Simulation summary

At the DFT (PBEsol) level, ordered Sc₀.₆₂₅Al₀.₃₇₅N (P4̄) shows a calculated largest energy gap near the Fermi level of 2.436 eV and a calculated HOMO-LUMO energy gap ΔEHL of 2.436 eV.